Simulation summary

Crystal  Space group  Case  Functional  Workfunction [eV]
CaCo4Cu3O12  Im-3, cubic  (211) slab, top layer O, then O  r2SCAN+U  5.7